At the PBEsol+DMFT level, Sc1 Ti1 Y1 (space group I4mm) (at the lattice parameters of YScZr) shows a largest lasting moment of a d shell in the paramagnet of 0.388 μB, a largest instantaneous moment of a d shell of 1.732 μB and a mass enhancement of the quasiparticles of 1.142.